Computed values

[r²SCAN ΔSCF on r²SCAN+rVV10 geometries] TiN(111), with a full layer of O in the places of the next N, and H on one O in three, surface Ti atom (bonded to 2 O and 3 N, and to O of the adsorbate; 1.1 Å below the adsorbate-free surface's top heavy atom; one of 3 alike) beside reacted OH (split into O (on Ti) and H2O (with OH from the slab, with no bond to the surface)), coverage 1.08 per nm² (remark: its lab check passed, but had no case like this; an idealized termination; other products may be lower): core-level Ti 2p3/2 binding-energy shift (relative to the substrate's own line) = 0.64 eV, initial-state part of the Ti 2p3/2 shift (relative to the substrate's own line) = 0.76 eV, final-state (screening) part of the Ti 2p3/2 shift (relative to the substrate's own line) = -0.12 eV